Simulation summary

r2SCAN gives CdO₁₀Pb₆Te (C222₁) a m*_h,∥c of 3.1 m_e, a hole effective mass along a of 4.1 m_e and a hole effective mass along [010] of 6.1 m_e.

r²SCAN+U gives MgMnO₆Y₂ (C2/m) a hole effective mass along [010] of 0.88 m_e, a hole mass 7° off [10−1] of 2.8 m_e and a hole effective mass at 27 degrees from the direction perpendicular to the ab plane of 10 m_e.

r2SCAN predicts that O₂₈S₈SiSr₂ (P2₁/c) has a hole effective mass along a of 4.3 m_e.

r²SCAN+U+rVV10 predicts that CrI2 (Cmc21) has a hole effective mass along [010] of 1.2 m_e, a m*_h,∥c of 4.6 m_e and a hole effective mass along a of 5.7 m_e.